DFT results

| crystal | system | method | remark | result |
|---|---|---|---|---|
| monoclinic HfO₂(001) hydroxylated to 7.6 bridged OH groups/nm² | S atom (bonded to 2 H, and to Hf of the surface; donating 2 H bonds to O) of intact adsorbed H2S, θ = 0.95 nm⁻² | r2SCAN ΔSCF on r2SCAN+rVV10 geometries | not checked against measurements | XPS chemical shift of S 2p3/2 vs. S bonded to 2 H in H₂S(g) -1.38 eV; initial-state term of ΔE_B(S 2p3/2) relative to S attached to 2 H in H₂S gas 0.53 eV; final-state relaxation contribution to the S 2p3/2 chemical shift from sulfur bonded to 2 hydrogen atoms in the free H₂S molecule -1.91 eV |
| AlN(0001), with three F for every four top Al atoms | S atom (bonded to 2 H, and to Al of the surface; donating 2 H bonds to F) of intact adsorbed H2S, coverage 1.00 per nm² | r2SCAN ΔSCF on r2SCAN+rVV10 geometries | not checked against measurements; the slab has an unscreened polarization field; a bond of the surface opens | XPS chemical shift of S 2p3/2 vs. S bonded to 2 H in H₂S(g) -0.05 eV; initial-state term of ΔE_B(S 2p3/2) relative to S attached to 2 H in H₂S gas 1.77 eV; final-state relaxation contribution to the S 2p3/2 chemical shift from sulfur bonded to 2 hydrogen atoms in the free H₂S molecule -1.82 eV |
| (0001) face of wurtzite-structure ZnO after hydroxylation, carrying 5.6 OH bridges per nm² | S atom (bonded to 2 H, and to Zn of the surface) of intact adsorbed H2S, θ = 0.92 nm⁻² | HSE06 ΔSCF on r2SCAN+rVV10 geometries | not checked against measurements; the slab has an unscreened polarization field; at best metastable, as a reacted form is lower; a bond of the surface opens | XPS chemical shift of S 2p3/2 vs. S bonded to 2 H in H₂S(g) -2.24 eV |
| Ru(0001)-(2×2) with 0.25 ML of O in hcp sites | S atom (bonded to 3 Ru of the surface) of adsorbed atomic S, θ = 0.99 nm⁻² | r2SCAN ΔSCF on r2SCAN+rVV10 geometries | not checked against measurements | shift in S 2p3/2 core ionisation energy (binding energy plus adsorbate-free surface work function) relative to sulfur attached to 2 H in H₂S gas -3.58 eV; sulfur 2p3/2 chemical shift (initial-state part, relative to sulfur bonded to 2 H in H₂S vapour, after adding the work function of the surface without adsorbates) 1.10 eV; final-state (FS) term of the S 2p3/2 CLS (ref. S bound to 2 H in H₂S gas, adsorbate-free surface WF added) -4.68 eV |